First-principles data

Within r²SCAN, the P$_\text{N}$–F$_\text{i}$ complex in wurtzite gallium mononitride (charge +3, C1 symmetry, local vibrational mode: the highest of 5, mainly a stretch of N-P) (remark: the structure may be metastable in r2SCAN) is found to have a ν$_{harm}$(¹⁵N) − ν$_{harm}$(¹⁴N) for substitution of one N at a distance of 1.71 Å from the defect P of -20.2 1/cm.

An H atom (neighbours Zn at 1.68 Å (which has 3 O), In at 2.08 Å (5 O); nearest O at 2.74 and 2.76 Å) at an O vacancy holding one H (charge +1; as H on metal; the missing O was bonded to 2 In and 2 Zn; nearest metals Zn at 1.9 Å, In at 2.1 Å, Zn at 2.6 Å, In at 3.0 Å and In at 3.6 Å) in amorphous In-Zn oxide (In:Zn = 1:1) was studied in LAK on r2SCAN geometries (remark: such values missed their lab check, which had only other elements; a learned potential made the glass), where its C_Q(²H) equals 0.046 MHz and its EFG asymmetry parameter η equals 0.37.

Within RPBE on r2SCAN geometries, Mo diffusion by exchange with a vacancy in Ni$_2$Al$_3$ [P$\bar{3}$m1] (on Ni's site, paired with a vacancy of Ni) (remark: the same calculation in r2SCAN missed its lab check; an upper bound) is found to have an activation energy for diffusion with a frozen-in vacancy concentration of 1.45 eV.

Within HISS, Mn$_\text{B}$ in boron nitride [F$\bar{4}$3m] (net spin 4 μB at charge 0 and 5 μB at charge -1) (remark: such values missed their lab check) is found to have a Franck–Condon energy E$_{FC}$ in final charge state 0, from the ground-state geometry of initial charge state -1 of 0.60 eV, a Huang–Rhys factor S for relaxation in charge state 0 from the geometry of charge state -1 of 5.7, an effective harmonic phonon energy of the q = 0 potential energy curve in the 0/-1 configuration coordinate diagram of 95 meV, a Franck–Condon energy E$_{FC}$ in final charge state -1, from the ground-state geometry of initial charge state 0 of 0.65 eV, a Huang–Rhys factor S for relaxation in charge state -1 from the geometry of charge state 0 of 6.0 and an effective harmonic phonon energy of the q = -1 potential energy curve in the 0/-1 configuration coordinate diagram of 99 meV.

The Be$_\text{Si}$–O$_\text{i}$ complex in 4H-carborundum (4H polytype, charge -2, on the Si site with 4 C at 1.89 to 1.90 Å, atom: Be with 1 O at 1.53 Å and 3 C at 1.86 to 1.87 Å, part of the defect) was studied in HSE06 ΔSCF on r2SCAN geometries (remark: such values missed their lab check, which had only other elements), where its ΔE$_B$(Be 1s) relative to Be_Si (q = -2) equals -0.08 eV.

A surface Al atom (bonded to 4 O, and to N of the adsorbate; 1.0 Å below the adsorbate-free surface's top heavy atom) beside intact adsorbed Ta(NMe2)5 on amorphous Al$_2$O$_3$ with 7.2 OH groups/nm² (coverage 0.45 per nm²) was studied in r2SCAN on r2SCAN+rVV10 geometries (remark: one small patch, and a learned potential made the glass; the surface is metastable, as it has a lower form; partly dissociated, with a bond stretched by over 18%; at best metastable, as a reacted form is lower; a bond of the surface opens), where its ground-state partial charge on Al from Bader analysis equals 2.49 e and its QTAIM charge of Al in the presence of the core hole, including the hole's charge equals 2.88 e.

Within r2SCAN+rVV10, an isolated Os adatom on a 1T-HfS$_2$ monolayer (remark: this method missed its lab check on barriers; assumes that the spin changes freely along the path) is found to have an E$_d$ (hopping, easiest direction) of 0.849 eV.

Within r2SCAN+rVV10, the band of the O-H stretch of weakly hydrogen-bonded OH bonded to Si (the higher in wavenumber of 2 such; one mode per cell) at the reacting site before the step O-Hf(C5H5)2Cl* + H2O → O-Hf(C5H5)2(OH)* + HCl (earlier: HfCp2Cl2 binds at O-H and loses Cl as HCl) on (101) surface of α-cristobalite SiO$_2$ with 4.9 Q³ silanols/nm² (1.6 nm² cell) (remark: such values missed their lab check in r2SCAN+rVV10) is found to have a harmonic vibrational wavenumber ν̃ of 3722 1/cm and a harmonic band position after H → D exchange of 2713 1/cm.

the reaction SiH3Cl* → SiH2Cl* + H* on Si-terminated Mo3Si(110) precovered with 17.7 F per nm² (1.35 nm² cell) was studied in r2SCAN+rVV10//rev-vdW-DF2 (remark: the same calculation in rev-vdW-DF2 missed its lab check on clean surfaces' barriers; the surface itself rearranges; the layer rearranges into a higher form than its reference, and a lower one may exist; it binds differently on the clean surface), where its E$_{TS}$(covered) − E$_{TS}$(clean), both relative to the gas phase equals 4.51 eV.

Within harmonic transition-state theory on RPBE//rev-vdW-DF2, the reaction NO* → N* + O* on Al/Cu-terminated θ-CuAl2(101) (remark: the surface itself rearranges) is found to have a log10(k$_{rev}$/s⁻¹) at 300 °C, per site at unit coverages of -12.2.

one Br atom on free-standing graphene with a divacancy whose 4 rim atoms each carry one H (where it lands) was studied in HSE06-D3(BJ) on r2SCAN+rVV10 geometries, where its net spin magnetic moment μ$_s$ equals 1 μ_B.

Within RPBE//rev-vdW-DF2, the reaction Rh(MeCp)(chd)(g) + 6 NH3(g) → Rh(s) + C6H6(g) + 6 HCN(g) + 21/2 H2(g) (chd: 1,3-cyclohexadiene) (remark: this method missed its lab check, putting depositions too far uphill) is found to have a ΔE$_{rxn}$ (electronic) of 11.61 eV, a Δ$_r$G at 200 °C, p$_i$ = 1 bar for every gas of 2.46 eV, a Δ$_r$G at 300 °C, p$_i$ = 1 bar for every gas of 1.05 eV and a Δ$_r$G at 400 °C, p$_i$ = 1 bar for every gas of -0.38 eV.

Within HSE06-D3(BJ)//r2SCAN+rVV10 with a ωB97M-V cluster correction, the etch step (*Si)(*SiH)2Si• + CHF3(g) → (*Si)(*SiH)2SiF + CHF2(g) (the dangling bond taking F from CHF3) on Si(110), with one H on each top Si atom (1.25 nm² cell) (remark: r2SCAN+rVV10 missed its lab check on barriers; semilocal DFT tends to lower or remove radicals' barriers) is found to have an activation energy from the adsorbed state of 1.49 eV, a TS energy relative to isolated reactants of 1.35 eV, an activation energy of the reverse reaction starting from the adsorbed products of 1.78 eV and an effective activation energy E$_a$,eff (largest rise from any state to any subsequent state, desorption included) of 1.49 eV.

the gas-phase protonolysis Al(CH$_3$CH(CH$_3$)O)(CH$_3$)$_2$ + CH$_3$CH$_2$OH → Al(CH$_3$CH$_2$O)(CH$_3$)$_2$ + CH$_3$CH(CH$_3$)OH was studied in PBE0-D3(BJ)//ωB97X-D3(BJ), where its ΔH$_r$(T = 298 K) equals 0.3 kJ mol⁻¹.

Within optB86b-vdW on r2SCAN geometries, dissolved Mo in HfB2 [P6/mmm] (rich limits set by the pure elements or spontaneous vacancies, ignoring other compounds) (remark: the same calculation in r2SCAN missed its lab check; may not be converged with the cell's size; this route is in doubt) is found to have a Hf-rich equilibrium activation enthalpy of diffusion via V_Hf, with its most stable site as the zero of energy of 10.81 eV and an equilibrium E$_a$ for Hf-vacancy-assisted diffusion from the ground-state site, B-rich of 7.69 eV.

The reaction Sn-O + H2O → Sn-OH + H-O of one molecule with one Sn-O bond in amorphous SnO2 (at one 2.05 Å bond picked for a low transition state, with the attacked Sn bonded to 5 O, and the leaving O to 3 Sn at angles of 106° and 126° to the bond) was studied in r2SCAN+rVV10 (remark: this method missed its lab check on reaction energies; a learned potential made the glass; other bonds change too; the search is unsure in glasses with a metal; the attacked bond doesn't fully break), where its reaction energy relative to the gas-phase molecule and the pristine glass (negative = exothermic) equals -0.92 eV.

Within r2SCAN+rVV10, initially clean Ta(110) after adsorption of 4.3 Cl atoms per nm² (0.92 nm² cell) is found to have an average Bader charge on added Cl atoms coordinated to 3 Ta of -0.73 e and a mean length of the Cl-Ta bonds formed by added Cl with Ta coordination number 3 of 2.573 angstrom.

Within HSE06 (partly with r2SCAN force constants) + T-matrix and Boltzmann transport, Cu$_\text{Hf}$ in monoclinic hafnium(IV) oxide [P2$_1$/c] (charge -2, 1 unpaired electron, Cu relaxed off the site, no free-carrier scattering, 1e20 defects/cm³, averaged over directions) (remark: the same calculation in r2SCAN missed its lab check on dopants that give free carriers; leaves out scattering by the defect's spin or reorientation; the host's anharmonic force constants fit less well than usual) is found to have a κ$_L$ (300 K, defect mass perturbation only) of 12.4 W m-1 K-1.

Within RPBE//r2SCAN+rVV10, the reaction Ba* + F* + CH3OH(g) → Ba(OCH3)* + HF(g) at a top Ba atom (originally bonded to 7 F) on BaF$_2$ (111) surface (1.48 nm² cell) (remark: not checked against measurements) is found to have a reaction energy for uptake of the ligand of 1.02 eV.

Within PBEsol ΔSCF on r2SCAN+rVV10 geometries, an O atom (in C11H10Co2O5; bonded to C; O-C 1.14 Å) of the adsorbed product of the step CCTBA → CO* + C11H10Co2O5* (CCTBA dissociates at its Co-C bond) on uncovered (0001) face of cobalt (coverage 1.19 per nm²) (remark: its lab check passed, but had no case like this; the product may have lower forms; a charge-transfer final state, so the main line may lie higher) is found to have an O 1s core-level binding energy (CLBE, Fermi-level reference, aligned to one measured peak) of 532.64 eV.

Within RPBE//r2SCAN+rVV10, the etch step (*Ge)(*GeH)GeCl2 → the surface without it + GeCl2(g) (GeCl2 leaving; once the site has reacted with 1 HCl) on H-terminated Ge(110) (one H per surface Ge atom) (1.36 nm² cell) (remark: not checked against measurements) is found to have a ΔE$_{rxn}$ to the adsorbed (pre-desorption) products of -0.55 eV.

Within r2SCAN with semicore states, a Ga atom (bonded to 4 O at 1.81 to 1.87 Å) in amorphous mixed oxide of indium, gallium and zinc in the atomic proportions 2:3:1 (defect-free, quenched sample 8) (remark: such values missed their lab check; a learned potential made the glass) is found to have a ⁷¹Ga C_Q of -11.8 MHz.

Within ωB97M-V//ωB97X-D3(BJ), the product complex of the gas-phase reaction CoCp(CO)2 + SiH(OSiH3)3 → CoH(CO)2 + Si(OSiH3)3(cyclo[CHCHCHCHCH]) (singlet; second reactant: a molecular model of a hydride; surface modeled: silica) (remark: not checked against measurements) is found to have a ΔH(298 K) relative to separated reactants of 67.8 kJ mol⁻¹.

an individual Cu atom on the (100) surface of Fe was studied in r2SCAN+rVV10 (remark: this method missed its lab check on metal adatoms), where its ΔE$_{ads}$ from the free atom (negative = exothermic) equals -3.480 eV.

Within optB88-vdW//rev-vdW-DF2, dissociation of adsorbed AlH(CH$_3$)$_2$Cl into Al(CH$_3$)$_2$Cl* and H* on Al-terminated NiAl(100) (remark: this method puts whole depositions too far uphill; a bond is so stretched that an adsorbate may be little more than its pieces) is found to have an energy of reaction with all species adsorbed separately of -0.11 eV.

a free-standing (101) film of 6 cation layers cut from tetragonal (P42/nmc) ZrO2 (indexed on a 3.6 × 3.6 × 5.2 Å cell, bare, doped with 2 Lu for Zr and 1 O vacancy per 45 Å² cell, dopants in the outermost cation layer) was studied in one-shot HSE06 on r2SCAN+rVV10 orbitals and geometries (remark: not checked against measurements), where its energy of solution of Lu from cubic bixbyite Lu$_2$O$_3$, releasing monoclinic ZrO$_2$ equals -0.466 eV per Lu.

the P-4m2 phase of Si$_3$Ge with tellurium substituted for 3.12% of its germanium atoms (3.8×10²⁰ dopants per cm³) (ordered alloy, periodic array of neutral dopants, at the undoped r2SCAN lattice, no spin-orbit coupling) was studied in HSE06 on r2SCAN geometries (remark: this method missed its lab check; the sampled k-points may miss some valleys), where its Fermi energy E$_F$ above the valence-band maximum (VBM) equals 1.158 eV.

Randomly placed Cu atoms on Hf sites in HfN [Fm-3m] (2.9 per 100 lattice sites, or 6% of the Hf sites) was studied in GGA-PBEsol, where its smallest nearest-neighbour separation between copper atoms equals 2.55 angstrom, its minimum Cu–Hf nearest-neighbor distance equals 2.69 angstrom, its minimum Cu–N nearest-neighbor distance equals 1.82 angstrom, its smallest nearest-neighbour separation between hafnium atoms equals 3.05 angstrom, its minimum Hf–N nearest-neighbor distance equals 2.14 angstrom and its smallest nearest-neighbour separation between nitrogen atoms equals 2.96 angstrom.

Tc on Si's site in β-Si3N4 [P63/m] (net spin 1 μB at charge -2 and 0 μB at charge -3, in a metastable form at charge -2) was studied in HISS (remark: one charge is never the lowest (negative U); such values missed their lab check), where its E$_{em}$^vert (e⁻ capture, initial q = -2) equals 1.94 eV, its vertical photoionization energy for electron emission from charge state -3 equals 3.47 eV, its E$_{em}$^vert (h⁺ capture, initial q = -3) equals 3.15 eV and its vertical optical transition energy for hole ionization at q = -2 equals 4.68 eV.

Within CCSD(T)//ωB97X-D3(BJ), the gas-phase ion-pair formation e⁻ + Mn(allyl)2 → Mn(allyl)⁺ + allyl⁻ + e⁻ (remark: not checked against measurements; some of this molecule's thresholds have a large triples correction; a ground state's spin is unsure) is found to have a thermodynamic threshold energy at 0 K of 8.51 eV.

An H atom (neighbours In at 1.80 Å (which has 5 O), In at 2.18 Å (4 O); nearest O at 2.54 and 2.55 Å) at an O vacancy with one H 4.0 Å away (charge -1; as H on metal; the missing O was bonded to 4 In; the metals nearest to the vacant site are In at 1.7 Å, In at 1.9 Å, In at 2.0 Å, Zn at 3.7 Å and Ga at 3.8 Å) in amorphous In-Ga-Zn oxide (In:Ga:Zn = 4:1:1) was studied in r²SCAN (remark: such values missed their lab check, which had only other elements; a learned potential made the glass; metals trap two of the electrons, and in HSE06 such forms are almost never as stable as charge +1), where its C_Q(²H) equals 0.059 MHz and its EFG asymmetry parameter η equals 0.20.

Within r²SCAN, a Ga atom (bonded to 4 O and 1 H; to 4 O without the defect; 1.73 Å from the defect) at an O vacancy holding one H (charge +1; as H on metal; the missing O was bonded to 1 In and 2 Ga; nearest metals Ga at 1.7 Å, Ga at 2.1 Å, In at 2.5 Å, Ga at 3.0 Å and Zn at 3.6 Å) in amorphous mixed oxide of indium, gallium and zinc in the atomic proportions 3:2:1 (remark: not checked against measurements; a learned potential made the glass; without the cell's charged background, about 0.2 eV higher per unit of positive charge; with the core hole its sign may differ) is found to have a ΔE$_B$(Ga 1s, initial state) with respect to the pristine-film Ga average of 0.03 eV and a Ga 1s binding energy shift in the initial-state approximation, relative to the same atom without the defect of 0.27 eV.